HSE06 run on sodium nickel fluoride NaNiF4 in P2_1/c finished: maximum absolute local magnetic moment on Ni (atomic-sphere integration) = 0.90 Bohr magnetons